Computed values

Compound, Symmetry, Case, Functional, Remark, Result
a-In–Ga–Zn–O with cation ratio In:Ga:Zn = 1:4:1, -, "O atom (bonded to 1 In and 2 Ga; 3.09 Å from the defect) at an O vacancy (charge +2; the missing O was bonded to 1 In and 2 Ga; nearest metals Ga at 2.6 Å, In at 2.7 Å, Ga at 3.1 Å, Ga at 3.3 Å and Zn at 3.4 Å)", LAK on r2SCAN geometries, such values missed their lab check; a learned potential made the glass; includes a lasting rearrangement of the glass, quadrupole coupling C_Q of ¹⁷O 5.78 MHz
a-InGaZnO4 at a low density of 4.75 g/cm³, -, "O atom (bonded to 3 In and 1 Zn; to 2 In and 1 Zn without the defect; 3.44 Å from the defect) at interstitial H (charge +1; as a hydroxyl; nearest metals In at 2.6 Å, In at 2.6 Å, Ga at 2.8 Å, Zn at 3.4 Å and In at 3.5 Å)", HSE06 on r2SCAN geometries, "such values missed their lab check; a learned potential made the glass; the sign means little, as η is near 1", quadrupole coupling C_Q of ¹⁷O 2.57 MHz
splitting of chemisorbed SiFN(CH3)2 into adsorbed SiN(CH3)2 and a fluorine adatom on Si-terminated MoSi2(112) with the tetragonal structure, -, -, optB88-vdW//rev-vdW-DF2, the same calculation in rev-vdW-DF2 missed its lab check; the surface itself rearranges, activation barrier from the adsorbed reactant 0.98 eV
α-quartz SiO2, No. 154, "complex of a substitutional carbon impurity at the silicon site and an oxygen vacancy defect, charge -2, atom: C with 2 O at 1.42 to 1.45 Å and 1 Si at 1.82 Å, part of the defect", r²SCAN, -, Bader charge of C (ground state) 0.00 e
MgO, No. 225, substitutional palladium impurity at the magnesium site, r2SCAN with HSE06 band edges, -, zero phonon line (electron capture at charge +1) 4.11 eV; relaxation energy (electron capture at charge +1) 1.47 eV; mean phonon energy (electron capture at charge +1) 77 meV; lower bound on the Huang Rhys factor (electron capture at charge +1) 19.1; classical barrier to nonradiative capture (electron capture at charge +1) 1.18 eV; emission width at 300 K (electron capture at charge +1) 0.83 eV
bare α-Al2O3(0001), -, "F atom (bonded to Mo; F-Mo 1.83 Å; one of 3 alike) of intact adsorbed MoF6, coverage 0.73 per nm²", HSE06 ΔSCF on r2SCAN+rVV10 geometries, "its lab check passed, but had no case like this; partly dissociated, with a bond stretched by over 18%; at best metastable, as a reacted form is lower; a bond of the surface opens; less sure, as electrons probably drifted into a level that the hole pulls down", "core-level F 1s binding energy (from the vacuum level of the adsorbate-free surface, calibrated to one measured line) 690.68 eV"
"tetragonal (P42/nmc) phase of Hf0.5Zr0.5O2 doped with B on 12.5% of cation sites, with 3.12% of the O sites vacant for charge compensation", -, "stress-free, Hf14Zr14B4O62 SQS supercell, one configuration", r2SCAN+rVV10, "the tetragonal cell is distorted, and is tetragonal only on average", mean Bader charge of B 2.42 e; mean Bader charge of Hf 2.72 e; mean Bader charge of Zr 2.68 e; mean Bader charge of O -1.38 e
a-InGaZnO (In:Ga:Zn = 4:1:1) with one O atom replaced by N, -, "O site with d(O–Ga) = 1.98 Å and d(O–In) = 2.11, 2.23, 2.43 Å in the defect-free cell", r²SCAN, "a learned potential made the glass; not checked against measurements, and a related check on crystals missed; a single hole may be bound too weakly; one site in one model", transition level below conduction band (+1/0) 0.51 eV; transition level below conduction band (0/-1) 0.48 eV; transition level above valence band (+1/0) 0.83 eV; transition level above valence band (0/-1) 0.85 eV
an isolated pair of neutral Li and Ba atoms, -, "lowest electronic state found, head-on collision, by centre-of-mass energy", scalar-relativistic CCSD(T), "not checked against measurements; less sure, as one determinant describes the pair poorly", distance of closest approach (at 300 eV) 0.560 Å
"β-Si3N4(0001) (NH2: 6.0 nm⁻², NH: 6.0 nm⁻²)", -, "etch step (*N)2(*NH)Zr(NH2) + HF(g) → (*N)2(*NH)ZrF + NH3(g) (HF replacing NH2; Zr in place of the reacting Si atom; the site also has a dative bond to *NH), in-plane cell area of 1.50 nm²", HSE06-D3(BJ)//r2SCAN+rVV10, the saddle covers only a later part of the step; the saddle may be that of another motion, computed gap of the thin slab with its surface states (at the transition state) 4.19 eV
an intermediate of the gas-phase addition MoO2Cl2 + NH3 → Mo(NH2O)(OH)Cl2, -, "singlet, whose only reacting bonds are the old H-N and the new N-O", ωB97M-V//ωB97X-D3(BJ), not checked against measurements, enthalpy at 298 K relative to the separated reactants 228.0 kJ/mol
silicon (111) surface with one Si–H bond per top-layer atom, -, "reaction Si-H* + ZrCl4 → Si-ZrCl3* + HCl (ligand exchange on a hydrogen-ended surface), simulation cell of area 1.15 nm²", r2SCAN+rVV10, "its k-points omit Γ, so the gap may be too wide", "computed gap of the thin slab with its surface states (before the step) 1.43 eV; computed gap of the thin slab with its surface states (at the transition state) 1.34 eV; computed gap of the thin slab with its surface states (after the step, with any gaseous product gone) 1.34 eV"
amorphous Ta2O5 with 4.7 OH per 100 Å² of surface, -, "reaction OH* + BuPO3H2 → O2P(OH)Bu* + H2O (BuPO3H2 = butylphosphonic acid), 1.27 nm² surface unit cell, gas-phase pressure of 10 Pa", transition-state theory on optB88-vdW//r2SCAN+rVV10, not checked against measurements; one patch of a glass that a learned potential made; the slab has a lower form; with estimated vibrations, Arrhenius activation energy of desorption of the gaseous product (250 °C) 1.15 eV; log10 of the rate constant of desorption of the gaseous product in s⁻¹ (250 °C) 5.2
HfO2/SiO2 on Si(001) (model 2), -, mean line of the regular Hf atoms inside the amorphous HfO2 in a stack, PBEsol ΔSCF on HSE06 geometries, one small model of the interface, "difference of the Hf 4f binding energy from that of gaseous HfF4 (the solid's counted from the valence band maximum of Si, and the gas's from the vacuum level) -8.14 eV"
aqueous equilibrium [B(OH)4]⁻ + C4H6O6 ⇌ [B(C4H4O6)(OH)2]⁻ + 2 H2O, -, "ligand, in any protonation state: L-tartrate", LC-ωPBE-D3(BJ)/SMD//B3LYP-D4 with no outer waters, "not checked against measurements, and ωB97M-V/SMD's mean absolute error on binding constants is 8.1 log units", log10 of the equilibrium constant at 25 °C 11.4
HfCl4 over Pt(111) partly covered by a (2×2) O adlayer of one-quarter monolayer in fcc threefold hollows, -, 0.94 intact molecules per nm², vdW-DF2, a bond of the surface opens, shortest bond from adsorbate Hf to surface O 1.92 Å
the aqueous oxidation of the Si-Si bond of SiF3-Si(SiH3)3 (a cluster model of silicon) by peracetic acid, -, "3 further explicit waters, etchant at 1 mol/L, multistep oxidation", r2SCAN-D4/SMD//B3LYP-D4, this method missed its lab check, "Gibbs energy of the reactant complex relative to the separated reactants (25 °C) 24.6 kJ/mol; Gibbs energy of the first transition state relative to the separated reactants (Si-O forms and H transfer, 25 °C) 29.3 kJ/mol; Gibbs energy of the intermediate relative to the separated reactants (adduct, 25 °C) 7.8 kJ/mol; Gibbs energy of the second transition state relative to the separated reactants (Si-O forms, Si-Si breaks, O-O breaks and H transfer, 25 °C) 2.1 kJ/mol; Gibbs energy of the product complex relative to the separated reactants (25 °C) -477.3 kJ/mol"
gaseous Ti(OiPr)4, -, name: tetraisopropoxotitanium (TTIP), ωB97M-V//ωB97X-D3(BJ), -, change in the cation's energy on relaxing from the neutral's geometry -0.67 eV
elementary step Co(CO)3(NO)* → Co(CO)3* + NO* on CoAl(110) with mixed Al/Co termination, -, -, r2SCAN+rVV10//rev-vdW-DF2, this method puts whole depositions too far uphill; the slab's lower magnetic state isn't used, reaction energy (each species adsorbed separately) -0.86 eV
reaction Ru(cymene)(tmm)(g) + 19 O2(g) → Ru(s) + 14 CO2(g) + 10 H2O(g), -, "cymene: p-cymene, tmm: trimethylenemethane", r2SCAN+rVV10//rev-vdW-DF2, "this method missed its lab check, putting depositions too far uphill", electronic reaction energy -77.92 eV; reaction free energy with each gas at 1 bar (200 °C) -79.87 eV; reaction free energy with each gas at 1 bar (300 °C) -80.36 eV; reaction free energy with each gas at 1 bar (400 °C) -80.87 eV
"Si0.5Ge0.5(100)-(2×1), with one Cl on each dimer atom", -, "reaction Ge2H6 → GeH2(GeH3)* + H*, 1.22 nm² cell", r2SCAN+rVV10, one random arrangement of the alloy, Ge-Si distance at the transition state (a bond that the reaction forms) 2.77 Å; H-Ge distance at the transition state (a bond that the reaction forms) 2.05 Å; Ge-H distance at the transition state (a bond that the reaction breaks) 1.94 Å; lower bound on the transition state's imaginary frequency 847 cm-1
S solute at the bcc Mo Σ5 (001) twist grain boundary, -, A = 0.99 nm² per solute, r²SCAN, not checked against measurements, free-surface segregation energy from a substitutional site in bulk Mo (negative if bound) (solute at its most stable site on either fracture surface) -5.01 eV
"hydroxylated (-111) surface of monoclinic ZrO2, with 4.5 bridging OH groups per nm²", -, "reaction Hf(MeCp)2Me(OMe) → Hf(MeCp)2(OMe)* + Me* (Hf(MeCp)2Me(OMe) = methoxo(methyl)bis(methylcyclopentadienyl)hafnium), 1.33 nm² surface unit cell, gas-phase pressure of 10 Pa", transition-state theory on rev-vdW-DF2//r2SCAN+rVV10, this method missed its lab check on sticking probabilities; includes a rearrangement of the surface; with estimated vibrations, log10 of the rate constant of the reaction from the adsorbed state in s⁻¹ (250 °C) 4.3
SiO2 on Si(001), -, "Si dangling bond (backed by three Si, a model of the Pb1 centre) near the interface, 0.6 Å into the Si from interface 2, total charge 0, reaction: Si-H → bare Si + H in a nearby bond", r²SCAN, one path at one site in one model; only H's modes are counted; the same calculation in HSE06 missed its lab check, zero-point correction to the forward barrier (with hydrogen) -0.064 eV; zero-point correction to the forward barrier (with deuterium) -0.045 eV; zero-point correction to the reverse barrier (with hydrogen) -0.062 eV; zero-point correction to the reverse barrier (with deuterium) -0.044 eV; zero-point correction to the reaction energy (with hydrogen) -0.001 eV; zero-point correction to the reaction energy (with deuterium) -0.001 eV
"WCl5 surface species on an WSi2(112) slab (tetragonal, Si-terminated)", -, -, optB88-vdW//rev-vdW-DF2, the same calculation in rev-vdW-DF2 missed its lab check on binding energies, harmonic free energy of adsorption at 10 Pa (200 °C) -1.44 eV; harmonic free energy of adsorption at 10 Pa (300 °C) -1.15 eV; harmonic free energy of adsorption at 10 Pa (400 °C) -0.87 eV
splitting of adsorbed TaNBr3 into adsorbed TaNBr2 and one bromine adatom on the nitrogen-terminated (10-11) plane of epsilon-phase TaN, -, -, RPBE//rev-vdW-DF2, no saddle was found on the path, energy of the proposed path's top above the adsorbed reactant 0.00 eV
the gas-phase dissociation BF(NH3) → BF + NH3, -, -, CCSD(T)//ωB97X-D3(BJ), not checked against measurements, bond dissociation energy at 0 K 0.03 eV
gaseous IrS2, -, name: iridium disulfide, ωB97M-V//ωB97X-D3(BJ), not checked against measurements; spin-contaminated; lacks the spin-orbit correction, vertical electron affinity 2.84 eV
"indium zinc oxide (amorphous, 1 In per 5 Zn)", -, "Zn atom (bonded to 5 O; 3.68 Å from the defect) at an O vacancy (charge 0; the missing O was bonded to 4 Zn; nearest metals Zn at 1.5 Å, Zn at 1.8 Å, Zn at 2.0 Å, Zn at 2.4 Å and Zn at 3.2 Å)", r²SCAN, not checked against measurements; a learned potential made the glass; with the core hole its sign may differ, initial-state Zn 1s binding-energy shift (relative to its element's mean in the defect-free film) -0.28 eV; initial-state Zn 1s binding-energy shift (relative to the same atom without the defect) 0.01 eV
a-In–Ga–Zn–O with cation ratio In:Ga:Zn = 1:2:1, -, "O atom (bonded to 1 In, 2 Ga and 1 Zn; 2.88 Å from the defect) at an O vacancy (charge +2; the missing O was bonded to 3 Ga; nearest metals Ga at 2.5 Å, Ga at 2.7 Å, Ga at 3.3 Å, Zn at 3.3 Å and Zn at 3.4 Å)", r²SCAN, "not checked against measurements; a learned potential made the glass; includes a lasting rearrangement of the glass; without the cell's charged background, about 0.2 eV higher per unit of positive charge; with the core hole its sign may differ", initial-state O 1s binding-energy shift (relative to its element's mean in the defect-free film) 0.96 eV; initial-state O 1s binding-energy shift (relative to the same atom without the defect) 0.25 eV
"Be,O-codoped wurtzite GaN with 4.17% of the cation sites occupied by Be and 4.17% of the anion sites by O", -, "stress-free, Ga46Be2N46O2 SQS supercell, one configuration", GGA-PBEsol, not checked against measurements, lattice constant a 3.170 Å; lattice constant c 5.159 Å
Ge-Si bond-breaking step in wet etching of SiGe (modeled by the Ge(OH)2F-SiH3 cluster) by liquid water, -, "associative mechanism, in pure water, 3 extra water molecules treated explicitly", r2SCAN-D4/SMD//B3LYP-D4, this method missed its lab check; ωB97M-V's barriers for Ge and SiGe are far above those from measured etch rates, "Gibbs energy barrier at 25 °C (largest rise from the reactants or any minimum reached first) 171.6 kJ/mol; log10 of the Eyring rate per bond in s⁻¹ (25 °C, in pure water) -17.3"